We ran r²SCAN on Au on the Ag site (Au_{Ag}) (site 2 of 2) in Ag2 Cu1 P1 Te4 (I-4) (1 of 8 replaced) and found that its lattice constant a is 6.286 Å, its lattice constant c is 11.60 Å, its mean distance from the doped site to its 4 nearest neighbours is 2.775 Å and its change in volume per atom is -0.296 %.
We ran PET-OMat-S (machine-learned potential) on Lu1 Rh1 Sn1 (P-62m) and found that its volume is 20.4 Å³/atom.